{"formula": "CuK2O2", "sg": "Immm", "xc": "r2SCAN+rVV10", "net magnetic moment [μB per atom]": 0.0}
{"formula": "BNi6P2", "sg": "P-62m", "xc": "DFT (r2SCAN)", "net magnetic moment [μB per atom]": 0.0}
{"formula": "RbBeP", "sg": "Pmn21", "xc": "r2SCAN+rVV10", "net magnetic moment [μB per atom]": 0.0}
{"formula": "O6Os2Sc", "sg": "C2/m", "xc": "DFT (r2SCAN)", "remark": "the magnetic order is undecided", "net magnetic moment [μB per atom]": 0.0}
{"formula": "CrCuO5P", "sg": "C2/c", "xc": "DFT (r2SCAN)", "net magnetic moment [μB per atom]": 0.2}
{"formula": "Ba2OS", "sg": "R-3m", "xc": "DFT (r2SCAN)", "net magnetic moment [μB per atom]": 0.0}
{"formula": "GePbSe4Tl2", "sg": "I-42m", "xc": "DFT (r2SCAN)", "net magnetic moment [μB per atom]": 0.0}
{"formula": "AsFe2O5", "sg": "C2/c", "xc": "r2SCAN+U", "net magnetic moment [μB per atom]": 0.0}
{"formula": "Au3BHf5", "sg": "P63/mcm", "xc": "r2SCAN+rVV10", "net magnetic moment [μB per atom]": 0.0}
{"formula": "AsRhY2", "sg": "Cmcm", "xc": "DFT (PBE)", "net magnetic moment [μB per atom]": 0.0}
{"formula": "BaGa3Pt2", "sg": "P6/mmm", "xc": "DFT (r2SCAN)", "net magnetic moment [μB per atom]": 0.0}
{"formula": "SrFe2As2 (Sr-122)", "sg": "I4/mmm", "xc": "r2SCAN+rVV10", "net magnetic moment [μB per atom]": 0.0}
{"formula": "soda niter (sodium nitrate)", "xc": "DFT (r2SCAN)", "net magnetic moment [μB per atom]": 0.0}
{"formula": "CuSn3Zr5", "sg": "P63/mcm", "xc": "DFT (PBEsol)", "net magnetic moment [μB per atom]": 0.0}
{"formula": "HfO5W", "sg": "C2/c", "xc": "DFT (PBE)", "net magnetic moment [μB per atom]": 0.0}
{"formula": "HfCo4Ge2", "sg": "P42/mnm", "xc": "DFT (PBE)", "net magnetic moment [μB per atom]": 0.0}
{"formula": "Au2Cl6CuLu", "sg": "P-1", "xc": "DFT (r2SCAN)", "net magnetic moment [μB per atom]": 0.0}
{"formula": "KNbS3", "sg": "Cmcm", "xc": "HSEsol", "net magnetic moment [μB per atom]": 0.0}
{"formula": "Fe4NiO8Zn", "sg": "R3m", "xc": "DFT (r2SCAN)", "net magnetic moment [μB per atom]": 0.9, "lab value": "Zn0.5Ni0.5Fe2O4 (alloy, spinel, Fd-3m): saturation moment per atom = 0.714 μB (low temperature)"}
{"formula": "BiCsI2S", "sg": "P21/m", "xc": "DFT (r2SCAN)", "net magnetic moment [μB per atom]": 0.0}
{"formula": "Po6RbSn2Tl", "sg": "P1", "xc": "DFT (r2SCAN)", "net magnetic moment [μB per atom]": 0.0}
{"formula": "Hf2InPt2", "sg": "P42/mnm", "xc": "DFT (r2SCAN)", "net magnetic moment [μB per atom]": 0.0}
{"formula": "N2SrTh", "sg": "R-3m", "xc": "r2SCAN+rVV10", "net magnetic moment [μB per atom]": 0.0}
{"formula": "SbSiZr", "sg": "I4/mmm", "xc": "DFT (r2SCAN)", "net magnetic moment [μB per atom]": 0.0}
{"formula": "Ag5BiSe4", "sg": "P2/c", "xc": "r2SCAN+D4", "net magnetic moment [μB per atom]": 0.0}
{"formula": "Al3Li5O10V2", "sg": "C2/m", "xc": "r2SCAN+U", "net magnetic moment [μB per atom]": 0.0}
{"formula": "Fe3GeO6", "sg": "P1", "xc": "r2SCAN+U", "net magnetic moment [μB per atom]": 0.4}
{"formula": "AgBi2Cl3O2", "sg": "I4/mmm", "xc": "r2SCAN+rVV10", "net magnetic moment [μB per atom]": 0.0}
{"formula": "H4Li2Mn", "sg": "Fd-3m", "xc": "DFT (r2SCAN)", "net magnetic moment [μB per atom]": 0.0}
{"formula": "F7Li4Y", "sg": "F-43m", "xc": "DFT (PBE)", "net magnetic moment [μB per atom]": 0.0}
{"formula": "ClCu2F5K", "sg": "Cc", "xc": "r2SCAN+rVV10", "net magnetic moment [μB per atom]": 0.0}
{"formula": "Li2SrGeO4 (lithium strontium germanate)", "sg": "I-42m", "xc": "DFT (PBE)", "net magnetic moment [μB per atom]": 0.0}